DFT results

Q: What does DFT (PBEsol) give for Mg3SSe2 in Immm (-1% biaxial strain in the (001) plane) (remark: without LO-TO splitting)?
A: The ω<sub>max</sub>(Γ) is 264 cm^-1.

Task: estimate the DFT (PBEsol) result for magnesium mercury zinc sulfide (MgHg<sub>2</sub>ZnS<sub>4</sub>) in R3m.
Answer: bulk modulus B 62 GPa

Q: What does LC-ωPBE give for Al<sub>2</sub>PSb in R3m ((0001) plane strained biaxially by +1.2%)?
A: The calculated E<sub>g</sub> (direct) is 5.518 eV.

When AgAlS2 (chalcopyrite, I-42d) is measured, the refractive index is 2.3.
Task: estimate the AM05 result for AgAlS<sub>2</sub> (silver aluminum sulfide) in P3m1.
Answer: lowest Γ-point phonon frequency excluding acoustic modes (imaginary reported as negative) 41.18 cm^-1, ⟨ε<sub>∞</sub>⟩ 7.925, orientationally averaged refractive index in the long-wavelength limit 2.815 and birefringence (n<sub>e</sub> − n<sub>o</sub>) 0.178

Task: estimate the vdW-DF-C09 result for platinum copper antimonide (Pt<sub>6</sub>CuSb) in Fm-3m.
Answer: heat of formation -0.12 eV atom⁻¹

Q: What does DFT (r2SCAN) give for tantalum vanadium nitride (TaV<sub>2</sub>N) in C2/m?
A: The D(E) averaged from about 0.2 eV below to about 0.2 eV above E<sub>F</sub> is 0.506 states/eV per atom, the mean magnitude of the group velocity on the Fermi surface is 3.431 10⁵ m/s, the isotropically averaged Drude plasma energy is 4.058 eV and the direction-averaged resistivity scaling figure of merit (ρ<sub>0λ</sub>) is 12.91 10⁻¹⁶ Ω m².

Task: estimate the WC result for TiSiC<sub>2</sub> in R3m (+1% [0001] uniaxial strain).
Answer: volume 11.7 Å3/atom

Task: estimate the DFT (PBEsol) result for Ti<sub>2</sub>ZnGa<sub>5</sub> intermetallic in Cmmm (remark: without LO-TO splitting).
Answer: ω<sub>max</sub>(Γ) 274 cm^-1